Simulation summary

compound & symmetry & case & functional & result \\
\hline
LiTlF₄ & I4₁/a & - & r2SCAN & total magnetic moment per atom 0.00 Bohr magnetons per atom \\
SrThB₄C₄ & P4/m & non-spin-polarized & r2SCAN & compression modulus 171 GPa \\
Hg₅S₃ & C2 & - & HSE06+D3 & calculated band gap 0.87 eV \\
Cs₃ScBr₆ & Fm3̄m & - & r2SCAN+rVV10 & calculated hydrostatic band-gap deformation potential (∂E_g/∂ ln V) -0.99 eV; band gap pressure coefficient 60.0 meV per GPa; calculated hydrostatic deformation potential of the lowest direct gap (dE_g^dir/dlnV) -1.02 eV \\